At the RPBE//r²SCAN+rVV10 level, the reaction SiMe2Cl2 → C2H5Cl2Si* + H* (by C-H scission; SiMe2Cl2 = dichlorodimethylsilane) on bare Ru(0001) slab (in-plane cell area 1.01 nm²) (remark: not checked against measurements) shows a reaction energy to the adsorbed products relative to the separated reactants (annealed surface) of 0.49 eV.